Crystal; Space group; Functional; Isotropic Eliashberg T_c [K]
hexagonal Y₂NbRu₃; P6₃/mmc; isotropic Eliashberg theory in PBEsol; 8.5
hexagonal SrSn₅; P6/mmm; isotropic Eliashberg theory in PBEsol; 4.3
cubic SrLaRh₄; F4̄3m; isotropic Eliashberg theory in r2SCAN; 0.7
tetragonal LaRuSi₃; I4mm; isotropic Eliashberg theory in r2SCAN; 1.0
tetragonal SrAuGe₃; I4mm; isotropic Eliashberg theory in PBEsol; 0.7
cubic TaTc₃C; Pm3̄m; isotropic Eliashberg theory in PBEsol; 2.1
orthorhombic Nb₂W; Cmme; isotropic Eliashberg theory in PBEsol; 6.7
tetragonal Hf₂Zn; I4/mmm; isotropic Eliashberg theory in PBEsol; 0.6